Computed values

We ran LAK ΔSCF on r2SCAN geometries on an O atom (neighbours Ga at 1.93 Å (which has 4 O), Ga at 2.02 Å (4 O), Zn at 2.07 Å (5 O), In at 2.30 Å (5 O); 2.9 Å from the defect) at an O vacancy (charge +2; the missing O was bonded to 2 Ga and 1 Zn; nearest metals Zn at 2.2 Å, Ga at 2.3 Å, Ga at 2.6 Å, Zn at 3.3 Å and Zn at 3.5 Å) in amorphous multicomponent oxide with In, Ga and Zn cations in a mole ratio of 1:2:1 (remark: not checked against measurements; a learned potential made the glass; without the cell's charged background, about 0.2 eV higher per unit of positive charge) and found that its O 1s XPS binding energy shift vs. the mean over O atoms in the defect-free film is 0.72 eV.
When an O atom (in C6H15O3Si; bonded to C and Si, and to Zn of the surface) of reacted Si(OEt)4 (split into C6H15O3Si (on O and Zn) and C2H5O (on Zn)) on bare a-InGaZnO₄ (areal coverage of 0.86 per square nanometer) is calculated with r2SCAN ΔSCF on r2SCAN+rVV10 geometries (remark: not checked against measurements; one small patch, and a learned potential made the glass; other products may be lower), the ΔE_B(O 1s) relative to O bound to C and Si in gaseous Si(OC₂H₅)₄ is 0.99 eV, the initial-state part of the O 1s shift (relative to O bonded to C and Si in gaseous Si(OEt)4) is 2.41 eV and the final-state (screening) part of the O 1s shift (relative to O bonded to C and Si in gaseous Si(OEt)4) is -1.42 eV.
When Pt on In's site in bixbyite In2O3 [Ia-3] (charge +1, on the In site with 6 O at 2.18 Å, atom: O with 1 Pt at 2.04 Å and 3 In at 2.20 to 2.26 Å, 2.0 Å from the defect) is calculated with HSE06 ΔSCF on r2SCAN geometries (remark: such values missed their lab check), the O 1s core-level shift relative to the perfect crystal is 0.79 eV.
We ran PBEsol ΔSCF on r2SCAN+rVV10 geometries on an O atom (in C2H3O2; bonded to C; accepting 3 H bonds from O) of reacted acetic acid (split into C2H3O2 (on Hf) and H (on O)) on hydroxylated m-HfO₂(1̄11) with 2.3 terminal OH, 2.3 bridging OH and 2.3 H₂O per nm² (areal coverage of 0.76 per square nanometer) (remark: not checked against measurements; other products may be lower) and found that its O 1s BE shift (reference: O attached to C in AcOH vapor) is -1.50 eV.
When a pair made of a vacant Al site and a Ga atom occupying an Al lattice site (Va_Al–Ga_Al) in corundum (Al₂O₃) (charge -3, atom: O with 2 Al at 1.76 to 1.83 Å and 1 Ga at 1.80 Å, 1.8 Å from the defect) is calculated with r2SCAN ΔSCF (remark: such values missed their lab check), the O 1s core-level shift relative to the perfect crystal is -1.93 eV, the initial-state contribution to the O 1s core-level shift relative to the perfect crystal is -1.91 eV and the ΔE_B(O 1s) due to final-state effects (vs. the pristine host) is -0.02 eV.
When an O atom (bonded to 2 Si at 1.62 to 1.63 Å with an angle of 124°; 6.4 Å into the amorphous SiO2 from the interface) in a stack of amorphous SiO₂ film on a monolayer of MoS₂ is calculated with PBEsol ΔSCF on HSE06+D3(BJ) geometries (remark: atoms' shifts narrowly missed their lab check; one small model of the interface), the O 1s binding energy shift relative to the average inside the amorphous SiO₂ is -0.06 eV, the initial-state (IS) term of the O 1s core-level shift (CLS) with the mean line inside the amorphous SiO₂ taken as zero is -0.08 eV and the final-state contribution to the O 1s core-level shift relative to the mean line inside the amorphous SiO₂ is 0.02 eV.
When an O atom (bonded to 1 Si at 1.53 Å; 0.0 Å from the defect's centre; 7.5 Å into the amorphous SiO2 from the interface) at an O dangling bond (backed by one Si) (charge -1; 7.5 Å into the amorphous SiO2 from the interface) in a stack of structural model 4 of SiO₂ on (001)-oriented Si is calculated with HSE06 ΔSCF (remark: atoms' shifts narrowly missed their lab check; one small model of the interface), the O 1s CLS vs. mean BE inside defect-free a-SiO₂ is -5.45 eV.
We ran r2SCAN ΔSCF on an O atom (neighbours Ga at 1.83 Å (which has 4 O), In at 2.12 Å (6 O), In at 2.18 Å (6 O)) in In-Ga-O in the amorphous phase (In:Ga at. ratio 2:1) (quenched sample no. 1, free of defects) (remark: not checked against measurements; a learned potential made the glass) and found that its O 1s XPS binding energy shift vs. the mean over O atoms in the defect-free film is -0.30 eV.